(0001) face of ruthenium with 25% of its hcp hollows filled by oxygen in a 2×2 superstructure, intact adsorbed ClF3, at a coverage of 0.99/nm² | r2SCAN on r2SCAN+rVV10 geometries (remark: partly dissociated, with a bond stretched by over 18%; at best metastable, as a reacted form is lower) | work function Φ of the adsorbate/substrate system 5.66 eV